First-principles data

Crystal; System; Method; Remark; Zn 1s binding energy shift in the initial-state approximation, relative to the Zn mean in the pristine film [eV]; Zn 1s binding energy shift in the initial-state approximation, relative to the same atom without the defect [eV]
amorphous Ga-Zn oxide (Ga:Zn = 1:2); "Zn atom (bonded to 4 O; 3.40 Å from the defect) at interstitial H (charge -1; as a hydroxyl; nearest metals Zn at 2.2 Å, Zn at 2.4 Å, Zn at 2.4 Å, Zn at 2.4 Å and Zn at 2.7 Å)"; r2SCAN; "not checked against measurements; a learned potential made the glass; metals trap two of the electrons, and in HSE06 such forms are almost never as stable as charge +1; includes a lasting rearrangement of the glass; without the cell's charged background, about 0.2 eV higher per unit of positive charge; with the core hole its sign may differ"; -0.51; -0.42
amorphous indium-zinc oxide (1:3 In:Zn); "Zn atom (bonded to 4 O; 2.68 Å from the defect) at interstitial H (charge -1; as a hydroxyl; nearest metals In at 2.6 Å, Zn at 2.7 Å, In at 2.7 Å, Zn at 2.9 Å and Zn at 2.9 Å)"; r2SCAN; "not checked against measurements; a learned potential made the glass; it may ionize in a larger cell; metals trap two of the electrons, and in HSE06 such forms are almost never as stable as charge +1; includes a lasting rearrangement of the glass; without the cell's charged background, about 0.2 eV higher per unit of positive charge; with the core hole its sign may differ"; -0.23; -0.01
amorphous indium-zinc oxide (1:5 In:Zn); "Zn atom (with a share of the trapped electrons; neighbours O at 1.97, 2.04 and 2.16 Å; nearest metal In at 2.61 Å; 3.68 Å from the defect) at an O vacancy holding one H (charge -1; as H on metal; the missing O was bonded to 2 In and 2 Zn; nearest metals Zn at 1.8 Å, In at 2.3 Å, In at 2.4 Å, Zn at 2.7 Å and Zn at 3.6 Å)"; r2SCAN; "not checked against measurements; a learned potential made the glass; it may ionize in a larger cell; metals trap two of the electrons, and in HSE06 such forms are almost never as stable as charge +1; without the cell's charged background, about 0.2 eV higher per unit of positive charge; with the core hole its sign may differ"; 0.71; 0.22